formula; space group; theory; n(0); ε∞; 589 nm refractive index; Δn (long-wavelength limit); 589 nm birefringence; optical absorption edge at 1 μm⁻¹ (direct transitions only) [eV]
monoclinic AsK3Se11Ta2; No. 9; r2SCAN+rVV10 shifted to the HSE06 gap; 2.72; 7.42; 3.34; 0.392; 0.990; 2.02